According to HSE06, a neutral Hg-on-Zn antisite defect (HgZn) (site 1 of 3) in CdHg₃Zn₃Te₇ in No. 160 (42-atom simulation cell, with respect to the elemental phases) has a formation enthalpy of 0.59 eV. At the r2SCAN level, a neutral Cd-on-Hg antisite defect (CdHg) (site 2 of 3) in Cd₂Hg₃STe₄ in No. 8 (30-atom simulation cell, with respect to the elemental phases) shows a formation enthalpy of -0.72 eV. According to MS0, a neutral Si-on-Pd antisite defect (SiPd) (site 1 of 3) in Sr₂MgPd₄Si₃ in No. 115 (40-atom simulation cell, with respect to the elemental phases) (remark: doubtful: it includes the strain energy of another functional's geometry) has a formation enthalpy of 1.15 eV. According to PBEsol, a neutral Te vacancy (site 2 of 4) in a sheet of ReTe2 (36-atom cell, Te-rich) has a formation enthalpy of 3.07 eV. According to HSE06, a neutral O interstitial in Co2AuTe4 in I41/amd (28-atom cell, from the pure elements) (remark: doubtful: it includes the strain energy of another functional's geometry) has a formation enthalpy of -0.15 eV. At the r2SCAN+SOC level, a neutral Cu-on-Pt antisite defect (CuPt) (next to 2 Cu and 10 Pt) in Pt₈Cu in No. 139 (supercell of 27 atoms, under platinum-rich conditions) (remark: doubtful: it includes the strain energy of another functional's geometry) shows a formation enthalpy of 0.16 eV. According to PBEsol, a neutral Sb-site vacancy (VSb) (site 2 of 7) in GaAl₆Sb₇ in No. 160 (42-atom simulation cell, with respect to the elemental phases) (remark: doubtful) has a formation enthalpy of 3.27 eV. At the r2SCAN+D3(BJ) level, a neutral S-site vacancy (VS) (site 2 of 3) in Pt₄S₃Te₅ in No. 156 (36-atom simulation cell, with respect to the elemental phases) shows a formation enthalpy of 1.68 eV.